DFT results

r²SCAN+SOC gives rhombohedral Ca₄Pt₂Pd [R3̄m] a density of states within about 0.4 eV of the Fermi level of 0.306 states/eV per atom.
r²SCAN+rVV10 predicts that orthorhombic CrIn₂Se₄ [Imma] has a density of states within about 0.4 eV of the Fermi level of 0.293 states/eV per atom, a spin polarisation near the Fermi level of 43.12 % and a largest spin moment on one atom of 3.525 μB.
PBEsol predicts that neutral N_Al (next to 4 C) in trigonal AlNbCN [P3m1] (36-atom cell) has a density of states within about 0.4 eV of the Fermi level of 0.207 states/eV per atom.
r²SCAN+rVV10 predicts that Lu_Sc in tetragonal ScNi₂Ag [P4/mmm] (12.5% Lu) (remark: doubtful: differences from other cells or methods may come from unequal k-meshes, smearings or other settings) has a density of states within about 0.4 eV of the Fermi level of 0.388 states/eV per atom.
N12 predicts that Cl_Se in rhombohedral La₂RhSe [R3̄m] (1 in 7) has a density of states within about 0.4 eV of the Fermi level of 0.594 states/eV per atom.
HSE06 predicts that neutral Au_Ir in tetragonal ScIrAu₂ [P4/mmm] (32-atom cell) has a density of states within about 0.4 eV of the Fermi level of 0.202 states/eV per atom.
r2SCAN predicts that neutral Mo_Cu (next to 4 Cu, 4 Mo and 4 Pt) in tetragonal Mo₃Pt₂Cu₃ [P4̄m2] (32-atom cell) has a density of states within about 0.4 eV of the Fermi level of 0.587 states/eV per atom.
LDA predicts that Ga substituting for Sn in InSnSb [P3m1] (11.1% Ga) has a density of states within about 0.4 eV of the Fermi level of 0.430 states/eV per atom.